Computed values

TiFeCuAl (110) surface [F$\bar{4}$3m], slab thickness = 12.4 Å by PET-OMat-S (machine-learned potential) → surface energy σ 1.81 J m-2
Sr$_{2}$AgAl (100) surface [P2$_{1}$/m], slab thickness = 11.9 Å by GGA-PBEsol → surface energy σ 0.55 J m-2
Sr2ZnNAs [P21/m], (010) surface, 4.0 Å film by HSE06 hybrid DFT → surface energy σ 0.82 J m-2
B19 TiPd (100) surface, slab thickness = 6.8 Å by GGA-PBEsol → surface energy σ 2.03 J m-2
Hf3N4 [C2/m], (001) surface, 5.4 Å film by r²SCAN+rVV10 → surface energy σ 1.76 J m-2
L12 Pt$_{3}$Sn (111) surface [Pm$\bar{3}$m], slab thickness = 6.9 Å by WC (remark: doubtful: it includes the strain energy of another functional's geometry) → surface energy σ 1.48 J m-2
MnGaGe (100) surface [I4/mmm], slab thickness = 7.8 Å by HSE12s (remark: doubtful: it includes the strain energy of another functional's geometry) → surface energy σ 0.62 J m-2
ScSbTe3 [Pnma], (010) surface, 6.3 Å film by WC (remark: doubtful: it includes the strain energy of another functional's geometry) → surface energy σ 0.59 J m-2
Sr2Pd4P3 [I-4m2], (100) surface, 8.4 Å film by HSE06 hybrid DFT (remark: doubtful: it includes the strain energy of another functional's geometry) → surface energy σ 1.10 J m-2
ScPd4Au3 [I4/mmm], (100) surface, 8.2 Å film by HSE06 hybrid DFT (remark: doubtful: it includes the strain energy of another functional's geometry) → surface energy σ 1.32 J m-2
La$_{2}$Pd$_{4}$InAl (10$\bar{1}$0) surface [P$\bar{3}$m1], slab thickness = 7.8 Å by PET-OMat-S (machine-learned potential) → surface energy σ 1.17 J m-2
NiPtBi$_{2}$ (11$\bar{2}$0) surface [P$\bar{3}$m1], slab thickness = 4.3 Å by r²SCAN+rVV10 → surface energy σ 0.71 J m-2